Computed values

Task: estimate the LC-ωPBE-D3(BJ)/SMD//B3LYP-D4 result for the oxidation of the Si–H bond of SiH3-H in aqueous H2O2/NH3 solution (stepwise oxidation by 1 molar preassociated etchant with 3 added explicit waters) (remark: this method missed its lab check).
Answer: G(reactant complex) − G(separated reactants) at 25 °C 24.7 kJ mol⁻¹, free energy of the Si–O bond-forming transition state TS1 relative to the isolated reactants at 25 °C 61.1 kJ mol⁻¹, G(adduct intermediate) − G(separated reactants) at 25 °C 57.4 kJ mol⁻¹, Gibbs free energy of TS2 (H–O formation, Si–H and O–O cleavage, H transfer) relative to the separated reactants at 25 °C 130.5 kJ mol⁻¹ and free energy of the product complex with respect to the isolated reactants at 25 °C -395.1 kJ mol⁻¹

Q: What does ωB97M-V/C-PCM//B3LYP-D4 give for aqueous-phase rupture of the Nb–N linkage in NbO(OH)2-NHNbO(OH)2, a molecular model of surface-oxidised niobium nitride, by HF together with H3O⁺ (3 additional explicit water molecules, 1 M preassociated etchant, incoming ligand binds to the metal first) (remark: this method missed its lab check; includes the metal's uptake of water; the metal may hold too few waters; forms with a further bridge, which can be much lower, were left out)?
A: The G(reactant complex) − G(separated reactants) at 25 °C is -110.3 kJ mol⁻¹, the Gibbs free energy difference ΔG at 25 °C of transition state 1 (Nb-F formation accompanied by H transfer) with respect to the sum of the isolated reactants is -96.2 kJ mol⁻¹, the ΔG of the intermediate vs. separated reactants (bond intact, new ligand other than H2O on the metal, 25 °C) is -162.3 kJ mol⁻¹, the ΔG(isolated reactants → transition state 2) for cleavage of the Nb–N bond at 25 °C is -132.5 kJ mol⁻¹ and the free energy of the product complex with respect to the isolated reactants at 25 °C is -229.8 kJ mol⁻¹.

Task: estimate the ωB97M-V/SMD//B3LYP-D4 result for hydrolytic Hf–N bond cleavage with H3O⁺ in acidic aqueous solution (oxidised hafnium nitride surface modelled as a HfF3-NHHf(OH)3 cluster) (hydrolysis in 1 M etchant with 3 extra explicit solvent waters) (remark: this method missed its lab check; includes the metal's uptake of water; the metal may hold too few waters; forms with a further bridge, which can be much lower, were left out).
Answer: G(reactant complex) − G(separated reactants) at 25 °C -217.7 kJ mol⁻¹, G(TS) − ΣG(isolated reactants) for Hf–N bond cleavage at 25 °C -143.4 kJ mol⁻¹ and free energy of the product complex with respect to the isolated reactants at 25 °C -253.6 kJ mol⁻¹

Q: What does r2SCAN-D4/SMD//B3LYP-D4 give for the reaction Ge(GeH3)(OH)2-GeH3 + OH⁻ (Ge-Ge cleavage, aqueous, Ge cluster model) (explicit solvation by 6 further H2O, 1 mol dm⁻³ etchant, by an associative mechanism) (remark: this method missed its lab check)?
A: The G(reactant complex) − G(separated reactants) at 25 °C is -6.4 kJ mol⁻¹, the Gibbs free energy difference ΔG at 25 °C of transition state 1 (Ge-O formation accompanied by H transfer) with respect to the sum of the isolated reactants is 29.3 kJ mol⁻¹, the Gibbs free energy at 25 °C of adduct intermediate Int1 referenced to the infinitely separated reactants is 16.4 kJ mol⁻¹, the Gibbs free energy of TS2 (Ge–Ge bond cleavage) relative to the separated reactants at 25 °C is 53.7 kJ mol⁻¹, the Gibbs free energy of the second intermediate (bond cleaved, new group on the central atom) relative to the separated reactants at 25 °C is 44.1 kJ mol⁻¹ and the ΔG‡ for H transfer via TS3 measured from the separated reactants at 25 °C is 50.6 kJ mol⁻¹.